Within HSE06 hybrid DFT, an O vacancy near the o-Hf₀.₅Zr₀.₅O₂(100)/a-SiO₂ interface (offset 1.8 Å from interface no. 1 toward the interior of the orthorhombic Hf₀.₅Zr₀.₅O₂) (remark: one site in one model; the defect moves or rebonds away from this site; this method missed its lab check) is found to have a transition level above valence band of orthorhombic Hf0.5Zr0.5O2 (+2/0) of 4.95 eV. an O vacancy near the o-Hf₀.₅Zr₀.₅O₂(100)/a-Al₂O₃ interface (o-Hf₀.₅Zr₀.₅O₂, 2.1 Å from interface 1, 2×Hf + 1×Zr coordination) was studied in HISS (remark: one site in one model; a metastable level in HSE06; the same calculation in HSE06 missed its lab check), where its transition level above valence band of orthorhombic Hf0.5Zr0.5O2 (0/-1) equals 6.28 eV and its transition level above valence band of orthorhombic Hf0.5Zr0.5O2 (-1/-2) equals 5.96 eV.